Relaxed structures from a DFT study of one H2 molecule on free-standing monolayer 1H-MoSe2 with one Se vacancy in the upper face

They can include metastable forms, forms that only their symmetry keeps from distorting, and reference structures, such as a clean host or a free molecule. Many lattices were held, and may come from another functional. Learned potentials proposed many of the starting structures, and made any amorphous part.

A sheet (2 H, 27 Mo and 53 Se atoms), relaxed in r2SCAN+rVV10:
82
Lattice="14.8841 8.5933 0 -14.8841 8.5933 0 0 0 17" pbc="T T F"
Se 0 17.182 5.549
Se -1.668 2.838 5.662
Se 1.667 2.838 5.662
Se -6.616 5.726 5.733
Se -3.311 5.719 5.726
Se -0.001 5.723 5.711
Se 3.31 5.719 5.726
Se 6.615 5.726 5.733
Se -11.589 8.612 5.662
Se -8.273 8.594 5.727
Se -4.962 8.589 5.742
Se -1.656 8.587 5.733
Se 1.655 8.587 5.733
Se 4.961 8.589 5.741
Se 8.271 8.594 5.726
Se 11.588 8.612 5.662
Se 0 11.449 5.72
Se -9.92 11.455 5.721
Se -6.614 11.452 5.733
Se -3.302 11.453 5.726
Se 3.301 11.453 5.726
Se 6.613 11.453 5.733
Se 9.919 11.455 5.72
Se -4.961 14.318 5.711
Se -1.628 14.316 5.662
Se 1.628 14.317 5.662
Se 4.96 14.318 5.711
Mo -0.001 3.768 7.325
Mo -13.315 9.495 7.264
Mo 13.314 9.495 7.263
Mo -3.267 15.296 7.325
Mo 3.266 15.296 7.325
Mo 0 15.369 7.263
Mo -3.295 3.791 7.368
Mo 3.294 3.791 7.368
Mo -8.282 6.684 7.382
Mo -4.959 6.673 7.394
Mo -1.653 6.666 7.381
Mo 1.652 6.666 7.381
Mo 4.958 6.673 7.394
Mo 8.281 6.684 7.381
Mo -9.951 9.544 7.368
Mo -6.623 9.545 7.394
Mo -3.304 9.549 7.394
Mo -0.001 9.545 7.388
Mo 3.303 9.549 7.394
Mo 6.622 9.545 7.394
Mo 9.95 9.544 7.367
Mo -8.271 12.407 7.389
Mo -4.951 12.416 7.382
Mo -1.64 12.432 7.367
Mo 1.639 12.432 7.367
Mo 4.95 12.416 7.382
Mo 8.27 12.407 7.389
Se -1.597 2.755 8.98
Se 1.596 2.755 8.98
Se -6.626 5.726 9.046
Se -3.295 5.695 9.04
Se 0 5.67 9.015
Se 3.294 5.696 9.04
Se 6.625 5.726 9.046
Se -11.697 8.592 8.98
Se -8.302 8.592 9.04
Se -1.65 8.579 9.045
Se 1.649 8.579 9.045
Se 8.301 8.592 9.04
Se 11.696 8.592 8.979
Se -9.941 11.443 9.036
Se 9.94 11.443 9.036
Se -6.609 11.462 9.046
Se -3.289 11.48 9.04
Se -0.001 11.474 9.035
Se 3.288 11.479 9.04
Se 6.608 11.462 9.046
Se -4.914 14.346 9.015
Se 4.913 14.345 9.015
Se -1.592 14.42 8.979
Se 1.591 14.42 8.979
Se -4.962 8.589 9.051
Se 4.961 8.589 9.051
H -14.858 8.603 10.708
H -0.028 0.018 11.451

A sheet (2 H, 27 Mo and 53 Se atoms, net moment 2 μB), relaxed in r2SCAN+rVV10:
82
Lattice="14.8841 8.5933 0 -14.8841 8.5933 0 0 0 17" pbc="T T F"
Se 0.004 0.015 6.745
Se -1.666 2.897 6.839
Se 11.514 8.6 6.842
Se -4.975 2.874 6.912
Se 1.66 2.875 6.862
Se 4.963 2.869 6.921
Se -9.91 5.724 6.909
Se -6.614 5.734 6.928
Se -3.312 5.736 6.924
Se 0 5.739 6.914
Se 3.308 5.731 6.928
Se 6.612 5.732 6.938
Se 9.92 5.73 6.925
Se -11.553 8.59 6.858
Se -8.264 8.6 6.926
Se -4.963 8.595 6.941
Se -1.658 8.597 6.935
Se 1.651 8.597 6.933
Se 4.95 8.594 6.94
Se 8.247 8.595 6.924
Se -6.614 11.461 6.939
Se -3.312 11.451 6.933
Se -0.002 11.452 6.922
Se 3.3 11.46 6.928
Se 6.608 11.456 6.93
Se -1.665 14.284 6.861
Se 1.665 14.315 6.859
Mo -1.657 0.966 8.438
Mo -0.004 3.796 8.538
Mo -11.585 6.694 8.536
Mo 11.597 6.701 8.549
Mo -13.257 9.513 8.458
Mo 0.012 15.318 8.472
Mo -6.619 3.823 8.583
Mo -3.298 3.804 8.559
Mo 3.29 3.803 8.567
Mo 6.611 3.82 8.592
Mo -8.273 6.687 8.581
Mo -4.961 6.68 8.593
Mo -1.654 6.679 8.583
Mo 1.651 6.68 8.585
Mo 4.955 6.682 8.597
Mo 8.275 6.691 8.589
H 13.322 7.7 8.629
Mo -9.941 9.546 8.567
Mo -6.618 9.551 8.597
Mo -3.308 9.55 8.599
Mo -0.002 9.551 8.591
Mo 3.297 9.556 8.595
Mo 6.608 9.55 8.594
Mo 9.915 9.556 8.564
Mo -4.954 12.421 8.592
Mo -1.648 12.418 8.576
Mo 1.64 12.439 8.569
Mo 4.955 12.42 8.582
H -14.56 8.46 9.392
Se -1.616 2.789 10.186
Se 1.608 2.772 10.183
Se -4.952 2.866 10.227
Se 4.938 2.854 10.233
Se -9.949 5.747 10.224
Se -6.623 5.73 10.246
Se -3.298 5.703 10.237
Se -0.001 5.692 10.223
Se 3.292 5.703 10.242
Se 9.957 5.755 10.233
Se -11.657 8.596 10.19
Se -8.294 8.596 10.24
Se 8.277 8.602 10.244
Se 11.616 8.635 10.209
Se 0.004 11.474 10.239
Se 3.289 11.485 10.24
Se 6.608 11.467 10.245
Se -1.601 14.357 10.222
Se 1.616 14.401 10.197
Se 6.618 5.73 10.251
Se -4.964 8.59 10.255
Se -1.652 8.586 10.251
Se 1.647 8.589 10.251
Se 4.951 8.596 10.254
Se -6.615 11.465 10.252
Se -3.297 11.471 10.25

A sheet (2 H, 27 Mo and 53 Se atoms), relaxed in r2SCAN+rVV10:
82
Lattice="14.8841 8.5933 0 -14.8841 8.5933 0 0 0 17" pbc="T T F"
Se 0.004 0.001 5.552
Se -1.663 2.844 5.665
Se 1.672 2.844 5.665
Se -4.96 2.869 5.722
Se 4.97 2.868 5.722
Se -9.92 5.732 5.712
Se -6.61 5.733 5.734
Se -3.305 5.725 5.728
Se 0.005 5.729 5.712
Se 3.316 5.725 5.728
Se 6.62 5.733 5.734
Se 9.929 5.731 5.712
Se -11.585 8.618 5.665
Se -8.267 8.601 5.728
Se -4.956 8.595 5.743
Se -1.65 8.594 5.734
Se 1.661 8.594 5.734
Se 4.966 8.595 5.743
Se 8.277 8.6 5.728
Se 11.593 8.618 5.665
Se -6.608 11.459 5.734
Se -3.296 11.46 5.728
Se 0.005 11.456 5.722
Se 3.306 11.46 5.728
Se 6.618 11.459 5.734
Se -1.624 14.323 5.665
Se 1.632 14.323 5.665
Mo -1.566 0.908 7.266
Mo 1.574 0.907 7.266
Mo 0.004 3.774 7.327
Mo -11.613 6.709 7.327
Mo 11.622 6.709 7.328
Mo 0.004 15.376 7.267
Mo -6.609 3.821 7.389
Mo -3.29 3.797 7.37
Mo 3.299 3.797 7.369
Mo 6.619 3.82 7.389
Mo -8.277 6.691 7.382
Mo -4.954 6.679 7.395
Mo -1.647 6.672 7.383
Mo 1.657 6.672 7.383
Mo 4.964 6.679 7.395
Mo 8.286 6.691 7.383
Mo -9.946 9.55 7.369
Mo -6.617 9.551 7.395
Mo -3.298 9.556 7.395
Mo 0.005 9.551 7.39
Mo 3.308 9.556 7.395
Mo 6.627 9.551 7.395
Mo 9.954 9.551 7.37
Mo -4.946 12.422 7.383
Mo -1.635 12.438 7.37
Mo 1.644 12.438 7.37
Mo 4.955 12.423 7.383
Se -1.592 2.761 8.982
Se 1.601 2.762 8.982
Se -4.94 2.856 9.037
Se 4.949 2.856 9.037
Se -6.621 5.733 9.046
Se -3.29 5.702 9.042
Se 0.005 5.676 9.017
Se 3.299 5.701 9.042
Se 6.631 5.732 9.047
Se -9.965 5.758 9.016
Se 9.974 5.758 9.017
Se -11.691 8.597 8.982
Se -8.296 8.598 9.041
Se -1.644 8.585 9.047
Se 1.655 8.584 9.047
Se 8.305 8.598 9.042
Se 11.7 8.598 8.982
Se -6.604 11.468 9.047
Se -3.284 11.485 9.042
Se 0.005 11.479 9.038
Se 3.294 11.485 9.042
Se 6.613 11.469 9.046
Se -1.587 14.426 8.982
Se 1.596 14.426 8.982
Se -4.956 8.595 9.052
Se 4.967 8.595 9.052
H -14.778 8.597 10.814
H 14.602 8.55 11.448

A sheet (2 H, 27 Mo and 53 Se atoms), relaxed in r2SCAN+rVV10:
82
Lattice="14.8841 8.5933 0 -14.8841 8.5933 0 0 0 17" pbc="T T F"
Se 0.003 0.002 5.607
Se -1.664 2.844 5.72
Se 1.671 2.844 5.72
Se -11.586 8.618 5.72
Se 11.592 8.618 5.721
Se -1.624 14.323 5.721
Se 1.631 14.323 5.72
Se -4.96 2.868 5.777
Se 4.968 2.868 5.776
Se -9.92 5.732 5.767
Se -6.611 5.734 5.789
Se -3.306 5.725 5.782
Se 0.004 5.729 5.767
Se 3.315 5.725 5.782
Se 6.62 5.733 5.789
Se 9.928 5.732 5.767
Se -8.269 8.601 5.782
Se -4.957 8.596 5.797
Se -1.651 8.594 5.789
Se 1.66 8.594 5.789
Se 4.966 8.595 5.797
Se 8.277 8.601 5.783
Se -6.609 11.459 5.789
Se -3.297 11.46 5.783
Se 0.004 11.456 5.776
Se 3.305 11.46 5.782
Se 6.618 11.459 5.789
Mo -1.566 0.908 7.322
Mo 1.573 0.908 7.322
Mo 0.004 15.376 7.322
Mo -6.61 3.821 7.444
Mo -3.291 3.797 7.425
Mo 0.003 3.775 7.383
Mo 3.298 3.797 7.424
Mo 6.617 3.821 7.444
Mo -11.614 6.709 7.383
Mo -8.277 6.691 7.437
Mo -4.954 6.679 7.45
Mo -1.648 6.673 7.438
Mo 1.656 6.673 7.437
Mo 4.963 6.679 7.45
Mo 8.285 6.691 7.438
Mo 11.621 6.709 7.383
Mo -9.946 9.551 7.424
Mo -6.619 9.551 7.45
Mo -3.299 9.556 7.45
Mo 0.004 9.552 7.444
Mo 3.307 9.556 7.45
Mo 6.627 9.551 7.45
Mo 9.954 9.551 7.425
Mo -4.947 12.423 7.438
Mo -1.636 12.438 7.425
Mo 1.643 12.438 7.424
Mo 4.955 12.423 7.437
Se -1.593 2.762 9.038
Se 1.6 2.762 9.037
Se -11.692 8.597 9.037
Se 11.699 8.598 9.037
Se -1.588 14.426 9.037
Se 1.596 14.425 9.037
Se -4.941 2.857 9.093
Se 4.948 2.856 9.092
Se -6.622 5.733 9.101
Se -3.291 5.702 9.097
Se 0.004 5.677 9.072
Se 3.298 5.702 9.096
Se 6.63 5.732 9.101
Se -9.966 5.758 9.071
Se 9.973 5.758 9.072
Se -8.297 8.598 9.096
Se -4.958 8.595 9.107
Se -1.646 8.585 9.101
Se 1.654 8.585 9.101
Se 4.965 8.595 9.107
Se 8.304 8.598 9.097
Se -6.605 11.468 9.101
Se -3.285 11.485 9.097
Se 0.004 11.479 9.092
Se 3.293 11.486 9.096
Se 6.613 11.469 9.101
H 0.237 0.153 11.104
H -0.342 16.971 11.393
